the Cr$_2$B$_3$(010) surface (space group Cmcm) (top layer Cr, then B) was studied in r2SCAN, where its outer atoms move out from slab middle (Cr) equals -0.13 Å.
the Y$_2$Pt$_6$Al(100) surface (space group C2/m) (top layer Y, then 2 Pt) was studied in r2SCAN, where its outer atoms move out from slab middle (Y) equals -0.05 Å.